Crystal  Symmetry  System  Theory  Remark  Result
ScInAlN₃  C2/m  -  DFT-PBE  -  ΔE vs. Imm2 order -9.662 meV per atom
tungsten(VI) oxide  P4̄2₁m  -2% biaxial strain in the (001) plane  DFT-PBE  doubtful  hole eff. mass (directional harmonic avg.) 1.625 m_0